Computed values

Crystal & Symmetry & Theory & L* value & Colour parameter a* & Color parameter b* & C*ab \\
\hline
ZrVB₂ & Amm2, #38 & r2SCAN meta-GGA & 76 & 1 & 3 & 4 \\
MgTaRu₂ & Fm3̄m, #225 & r2SCAN meta-GGA & 75 & 3 & 1 & 3 \\
AgZn₄Ga₅ & C2/m, #12 & r2SCAN meta-GGA & 93 & 0.00 & 0.00 & 0.00 \\
Ca₇Ag₂Au₂ & Imm2, #44 & r2SCAN meta-GGA & 89 & -3 & 8 & 8 \\
Ca2La4Sb3N2 & I4/mmm & r2SCAN+rVV10 & 63 & 2 & -6 & 6 \\
BaCaAgZn & F-43m & r2SCAN meta-GGA & 72 & 7 & -5 & 8 \\
NiPdTe₄ & P2/m, #10 & r2SCAN+rVV10 & 88 & -1 & 4 & 5 \\
Sr2CaPt4In3 & P-4m2 & r2SCAN meta-GGA & 78 & 0.00 & 15 & 15 \\
HfRhAl₂ & Cmcm, #63 & r2SCAN meta-GGA & 77 & -1 & 7 & 7 \\
LaTi₂Ni₂ & I4/mmm, #139 & r2SCAN meta-GGA & 78 & 2 & 3 & 3 \\
Zr₂Te₂Se & P3̄m1, #164 & r2SCAN+rVV10 & 71 & 4 & 0.00 & 4 \\
Sc3PdPtIn3 & P-6 & r2SCAN meta-GGA & 79 & 1 & 8 & 8 \\